Calculated properties

Crystal & System & Functional & Change in entropy from reactants to products at 298 K and 1 bar [J/(mol K)] & ZPE correction to ΔH$_{rxn}$ [kJ mol⁻¹] \\
\hline
gas-phase reaction RuO4 + SiH(OSiH3)3 → RuO2(OSi(OSiH3)3)(OH) & second reactant: a molecular model of a hydride; surface modeled: silica & ωB97X-D3(BJ) & -144.8 & 10.6 \\
gas-phase formation of MoHCl$_3$ and SiHCl$_3$ from MoCl$_4$ and SiH$_2$Cl$_2$ via ligand exchange & - & ωB97X-D3(BJ) & 8.0 & -2.3 \\
ZrCl$_4$ + N$_2$H$_4$ → Zr(NH$_2$NH)Cl$_3$ + HCl (gas-phase protonolysis) & - & ωB97X-D3(BJ) & -6.7 & -11.7 \\
gas-phase reaction CH3CH2OH + Si(O)(OSiH3)2 → Si(OH)(OSiH3)2(OCH2CH3) & second reactant: a molecular model of a silanone, which is an Si=O; surface modeled: silica & ωB97X-D3(BJ) & -160.4 & 6.1 \\